N12 predicts that HfZr3Ni6 [Cm] has an E_f of -0.40 eV/atom. DFT (LDA) gives MgZr3Co2 [P4/mmm] (remark: doubtful: it includes the strain energy of another functional's geometry) an E_f of -0.18 eV/atom. rev-vdW-DF2 predicts that VTe3 [P2_1/m] has an E_f of -0.19 eV/atom. DFT-PBEsol predicts that Zr3Rh2PdAlIn2 [Amm2] has an E_f of -0.75 eV/atom. DFT-HSE06 gives Cd4HgSeTe4 [Cm] an E_f of -0.56 eV/atom. DFT (LDA) gives hexagonal ZnSe (remark: doubtful: it includes the strain energy of another functional's geometry) an E_f of -0.57 eV/atom. As measured, ZnSe (F-43m) has a formation enthalpy of -163.2 kJ/mol (298 K). DFT-PBEsol predicts that MgGaAlSeS2Te [P1] has an E_f of -0.85 eV/atom. DFT-PBEsol predicts that HfZr3Co4Zn2 [C2] (remark: doubtful: it relaxed to a cell whose proportions differ from the given one's by over 8%) has an E_f of -0.38 eV/atom. DFT-PBEsol gives HfTiVSi2Ge [Pmmn] an E_f of -0.44 eV/atom. SCAN+rVV10 gives YCuO3 [Pbcm] (remark: doubtful: it includes the strain energy of another functional's geometry) an E_f of -2.42 eV/atom. DFT-r2SCAN predicts that Cu2GeSTe2 [Imm2] has an E_f of -0.18 eV/atom. DFT (LDA) gives Na2CdBrCl3 [Amm2] an E_f of -1.64 eV/atom. TM predicts that LaGa3 [C2/m] (remark: doubtful: it includes the strain energy of another functional's geometry) has an E_f of -0.67 eV/atom. PET-MAD-S 1.6 (machine-learned potential) predicts that InAl5Sb5As [Pm] has an E_f of -0.29 eV/atom. r²SCAN+SOC gives Y8C3N [R-3m] (remark: doubtful: it includes the strain energy of another functional's geometry) an E_f of -0.68 eV/atom. PET-OMAD-S (machine-learned potential) gives La2RhPt3Si4 [P-4m2] an E_f of -1.15 eV/atom. DFT-r2SCAN predicts that SrCa3Zn2 [P4/mmm] has an E_f of -0.14 eV/atom. DFT-r2SCAN predicts that Ni15Sn4Sb [P4/mmm] has an E_f of -0.13 eV/atom. PET-OMat-S (machine-learned potential) gives In3Ga2N5 [R3m] an E_f of -0.12 eV/atom. DFT (LDA) predicts that ZnPb3Se4 [Pm-3m] has an E_f of -0.39 eV/atom. SOGGA predicts that Tl2Cu2SnSe4 [Fmm2] (remark: doubtful: it includes the strain energy of another functional's geometry) has an E_f of -0.24 eV/atom. rVV10 gives Ta2Nb2Ir5 [Immm] (remark: doubtful: it includes the strain energy of another functional's geometry) an E_f of -0.49 eV/atom. PET-MAD-S 1.6 (machine-learned potential) gives Ti2TaNbMo12 [I4/mmm] an E_f of -0.12 eV/atom. DFT-PBEsol gives CuAsO4 [C2/c] an E_f of -0.89 eV/atom.